crystal  space group  functional  magnetic moment per atom [Bohr magnetons per atom]
Bi1 Mo1 O3  P2₁/c  r2SCAN+rVV10  0.0